Simulation summary

Ba2IClF2 in P4mm
functional: r2SCAN+rVV10
formation energy: -3.4 eV/atom

Pd8Cu2Ag in C2/m
functional: r2SCAN
formation energy: 0.0 eV/atom

NiSSe in P3m1, no. 156
functional: r2SCAN+rVV10
formation energy: -0.3 eV/atom

Au2Ca2Pb in P4/mbm, no. 127
functional: r2SCAN
formation energy: -0.8 eV/atom

KNa2SbSe4 in I-42m, no. 121
functional: r2SCAN+rVV10
formation energy: -0.9 eV/atom

BiFeVO5 in P-1
functional: r2SCAN+U
formation energy: -1.9 eV/atom

CaYSi3 in Cmcm
functional: r2SCAN
formation energy: -0.6 eV/atom

Na6FeH8 in Fm-3m
functional: r2SCAN
formation energy: -0.2 eV/atom

Bi3Cl2KO4 in Cmcm, no. 63
functional: r2SCAN
formation energy: -1.5 eV/atom

Mo2O9SbSm in C2/c, no. 15
functional: r2SCAN
formation energy: -2.4 eV/atom

YZrSe3 in C2
functional: r2SCAN+rVV10
formation energy: -1.9 eV/atom

N6Ti5Zr in C2/m, no. 12
functional: r2SCAN
formation energy: -1.9 eV/atom

Cl8CsMn2Sb in R32, no. 155
functional: r2SCAN+U+rVV10
formation energy: -1.4 eV/atom

IrNa2O6Pa in C2/m, no. 12
functional: r2SCAN
formation energy: -2.2 eV/atom

CdCl8Pb2Sr in P2/m, no. 10
functional: r2SCAN+rVV10
formation energy: -1.8 eV/atom

BiCoGaLa2 in P4/mmm, no. 123
functional: r2SCAN+rVV10
formation energy: -0.7 eV/atom

MnAu3Zn in P21/m
functional: r2SCAN
formation energy: -0.3 eV/atom

B2CaPd6PtSr2 in R-3m, no. 166
functional: r2SCAN
formation energy: -0.7 eV/atom

HgI3K3 in R-3, no. 148
functional: r2SCAN+rVV10
formation energy: -1.3 eV/atom

Na2PPd in Cmcm, no. 63
functional: r2SCAN
formation energy: -0.5 eV/atom

Mn6NbTi5 in Immm, no. 71
functional: r2SCAN
formation energy: -0.1 eV/atom

Ag2FeLa6 in P2_1/c, no. 14
functional: r2SCAN
formation energy: 0.0 eV/atom

CoFeIrRh in Pmmm, no. 47
functional: r2SCAN
formation energy: -0.1 eV/atom

Na3PdRh3S8 in R-3m, no. 166
functional: r2SCAN
formation energy: -0.8 eV/atom